Calculated properties

double perovskite BiEuBa2O6 (C2/m) by the free ion's multiplets → effective paramagnetic moment μ_eff of the isolated f-electron ion at 300 K 3.1 Bohr magnetons
trigonal NaEuMo2O8 (sodium europium molybdate) (P-3m1) by the free ion's multiplets → effective paramagnetic moment μ_eff of the isolated f-electron ion at 300 K 3.1 Bohr magnetons
YbOCl (R-3m) by the free ion's multiplets → effective paramagnetic moment μ_eff of the isolated f-electron ion at 300 K 4.5 Bohr magnetons
Sm3ReC (Pmmm) by the free ion's multiplets → effective paramagnetic moment μ_eff of the isolated f-electron ion at 300 K 1.6 Bohr magnetons
hexagonal ZnEuNaO3 (P63mc) by the free ion's multiplets → effective paramagnetic moment μ_eff of the isolated f-electron ion at 300 K 3.1 Bohr magnetons
EuClF (P4/nmm) by the free ion's multiplets → effective paramagnetic moment μ_eff of the isolated f-electron ion at 300 K 7.9 Bohr magnetons
orthorhombic NbMg2EuN4 (Fmm2) by the free ion's multiplets → effective paramagnetic moment μ_eff of the isolated f-electron ion at 300 K 3.1 Bohr magnetons
cubic Sm3CaN (Pm-3m) by the free ion's multiplets → effective paramagnetic moment μ_eff of the isolated f-electron ion at 300 K 1.6 Bohr magnetons
hexagonal Ni5Np (P6/mmm) by the free ion's multiplets → effective paramagnetic moment μ_eff of the isolated f-electron ion at 300 K 3.8 Bohr magnetons
Sr2EuBiO6 (R-3) by the free ion's multiplets → effective paramagnetic moment μ_eff of the isolated f-electron ion at 300 K 3.1 Bohr magnetons
tetragonal Hg6Sm7Si2 (I4/mmm) by the free ion's multiplets → effective paramagnetic moment μ_eff of the isolated f-electron ion at 300 K 1.6 Bohr magnetons
Rb2NaGdCl6 (P21/c) by the free ion's multiplets → effective paramagnetic moment μ_eff of the isolated f-electron ion at 300 K 7.9 Bohr magnetons
YbAs2O4Cl (Pnc2) by the free ion's multiplets → effective paramagnetic moment μ_eff of the isolated f-electron ion at 300 K 4.5 Bohr magnetons
Eu2MgHfO6 (R3) by the free ion's multiplets → effective paramagnetic moment μ_eff of the isolated f-electron ion at 300 K 3.1 Bohr magnetons